First-principles data

PBEsol gives the (112) surface of ZrIrSi [Pnma] a vacuum work function of 4.3 eV.
the study of adsorption in BEEF-vdW (on RPBE's structures) predicts that a rhombohedral Ni$_4$Be$_3$Si(11$\bar{2}$0) slab [#166] (slab: large) has a BEEF-vdW ensemble uncertainty in the Cl adsorption energy of 0.16 eV, a BEEF-vdW ensemble standard deviation of the OH adsorption energy of 0.30 eV and a standard deviation of E$_{ads}$(Cl) − E$_{ads}$(OH) over the BEEF-vdW ensemble of 0.22 eV.